Ni6CoMn8O23F in P1 by HSE06 hybrid DFT → theoretical Eg^dir 2.29 eV, density ρ 5.68 g/cm³, energy relative to competing phases 41 meV atom⁻¹
MgB12H9 in C2/m by HSE06 hybrid DFT → theoretical Eg^dir 5.44 eV
Cs3MgInSn3 in Pmn2_1 by HSE06 hybrid DFT → theoretical Eg^dir 1.08 eV, theoretical fundamental gap including spin–orbit effects 0.78 eV
Zr3NS4O17F5 in P1 by HSE06 hybrid DFT → theoretical Eg^dir 3.16 eV, theoretical fundamental gap including spin–orbit effects 3.16 eV
ZnBe5N4 in Pmmn by HSE06 hybrid DFT → theoretical Eg^dir 3.06 eV
BeB2O4 in Cc by r2SCAN meta-GGA → theoretical Eg^dir 8.65 eV
Li2BeCl4 in P-3m1 by r2SCAN0 → theoretical Eg^dir 8.87 eV, density ρ 2.09 g/cm³, energy relative to competing phases 11 meV atom⁻¹
marcasite-type NiSe2 by r2SCAN+rVV10 → theoretical Eg^dir 0.45 eV, theoretical fundamental gap including spin–orbit effects 0.08 eV
antiperovskite Ca3SnO in Pm-3m by HSE06 hybrid DFT → theoretical Eg^dir 0.37 eV
LaAlZrO5 in P-1 by r2SCAN meta-GGA → theoretical Eg^dir 3.59 eV
KLaNiN2 in Cmce by r2SCAN meta-GGA → theoretical Eg^dir 1.11 eV
FeVO(PO4) in C2/c by r2SCAN+U → theoretical Eg^dir 1.02 eV
BaYO(BO3) in Pnma by HSE06 hybrid DFT → theoretical Eg^dir 5.50 eV, density ρ 4.79 g/cm³
Au3SbSe4 in P2/c by r2SCAN+rVV10 → theoretical Eg^dir 0.33 eV
Mg10NbV5O16 in Cm by r2SCAN+U → theoretical Eg^dir 1.65 eV
YNiNbO5 in Pc by r2SCAN+U → theoretical Eg^dir 2.37 eV
LiInSe2 in Pna21 by HSE06 hybrid DFT → theoretical Eg^dir 2.66 eV; vs lab value: band gap = 2.86 eV (orthorhombic, direct)
wurtz-kesterite Ag2ZnSiS4 by HSE06 hybrid DFT → theoretical Eg^dir 3.10 eV; vs lab value: band gap = 3.28 eV (monoclinic, direct)
CO2 in Pbcn by HSE06 hybrid DFT → theoretical Eg^dir 8.42 eV
LiMnGaF6 in P321 by HSE06 hybrid DFT → theoretical Eg^dir 5.43 eV, density ρ 3.95 g/cm³, energy relative to competing phases -16 meV atom⁻¹
Ca3IrO5 in Pmma by r2SCAN meta-GGA → theoretical Eg^dir 0.34 eV
CuAlO3 in Fddd by r2SCAN+U → theoretical Eg^dir 1.31 eV
Zr2TiO6 in Pc by r2SCAN meta-GGA → theoretical Eg^dir 3.64 eV
Na2Li2AgCl5 in Immm by HSE06 hybrid DFT → theoretical Eg^dir 4.88 eV
LiBe4P3 in Cm by HSE06 hybrid DFT → theoretical Eg^dir 2.24 eV
ordered In0.5Al0.5Te0.5Se0.5 in R3m by HSE06 hybrid DFT → theoretical Eg^dir 0.97 eV
ordered Ag3AuTe1.5S0.5 in R32 by HSE06 hybrid DFT → theoretical Eg^dir 0.75 eV
TbMnAsTe in Pmmn by HSE06 hybrid DFT (remark: 4f levels left out) → theoretical Eg^dir 0.65 eV, theoretical fundamental gap including spin–orbit effects 0.53 eV
TlFeTe2 in P2_1/c by HSE06 hybrid DFT → theoretical Eg^dir 1.18 eV, theoretical fundamental gap including spin–orbit effects 1.13 eV; vs lab value: TlFeTe2 (phase not stated): band gap = 0.42 eV (electrical conductivity vs temperature)
AgInS2 in P6_3mc by HSE06 hybrid DFT → theoretical Eg^dir 1.78 eV; vs lab value: AgInS2 (chalcopyrite, I-42d): band gap = 1.9 eV (direct, at unspecified low temperature, electroreflectance)
Rb2K4CdP2Te in R-3m by HSE06 hybrid DFT → theoretical Eg^dir 1.73 eV, theoretical fundamental gap including spin–orbit effects 1.56 eV
Cu2ZnSiO4 in I-42m by HSE06 hybrid DFT → theoretical Eg^dir 1.39 eV